[HLE17] Sr2TcO4 in I4/mmm, (001) surface, 12.8 Å film: density of states N(E) averaged over approximately EF ± 0.2 eV = 0.386 states/eV per atom
[rev-vdW-DF2] MgScHf, (100)-oriented film, approximately 8 Å thick, with In on the outermost Mg sites: density of states N(E) averaged over approximately EF ± 0.2 eV = 1.215 states/eV per atom
[r²SCAN] WRh2Cu in I4/mmm, (100) surface, 3.9 Å film: density of states N(E) averaged over approximately EF ± 0.2 eV = 1.144 states/eV per atom
[GGA-PBEsol] Hf2ZrIrN in Cmcm: density of states N(E) averaged over approximately EF ± 0.2 eV = 0.472 states/eV per atom, Hill shear modulus = 90.97 GPa, polycrystalline Young's modulus (Hill) = 236.6 GPa, VRH Poisson's ratio = 0.301, polycrystalline P-wave velocity = 4.868 km s⁻¹, aggregate shear-wave velocity VS = 2.599 km s⁻¹
[HSE] (010) Y6Sb5Se surface in C2/m, slab thickness = 6.4 Å: density of states N(E) averaged over approximately EF ± 0.2 eV = 0.459 states/eV per atom
[HSE03] (10-10) Mg3Pd4Al2 surface in P-3m1, slab thickness = 11.3 Å: density of states N(E) averaged over approximately EF ± 0.2 eV = 0.304 states/eV per atom
[GGA-PBEsol] (101) Zr4IrPt surface in P4/mcc, slab thickness = 4.2 Å: density of states N(E) averaged over approximately EF ± 0.2 eV = 1.239 states/eV per atom
[r²SCAN] (100) TaPd2Cu surface in I4/mmm, slab thickness = 7.7 Å: density of states N(E) averaged over approximately EF ± 0.2 eV = 0.730 states/eV per atom
[r2SCAN+SOC] Np2Pt2In in P4/mbm, (100) surface, 7.6 Å film: density of states N(E) averaged over approximately EF ± 0.2 eV = 0.827 states/eV per atom, highest spin magnetic moment among all atomic sites = 3.918 μB, largest orbital moment magnitude on any atom = 1.422 μB
[HSEsol] Au3InGaSb in P21/m, (001) surface, 8.1 Å film: density of states N(E) averaged over approximately EF ± 0.2 eV = 0.260 states/eV per atom
[r2SCAN+rVV10] (110) CaIr2Sn2 surface in P4/nmm, slab thickness = 8.7 Å: density of states N(E) averaged over approximately EF ± 0.2 eV = 0.515 states/eV per atom
[HSE] Ta3Mo2Rh in Cmmm, (010) surface, 13.4 Å film: density of states N(E) averaged over approximately EF ± 0.2 eV = 0.552 states/eV per atom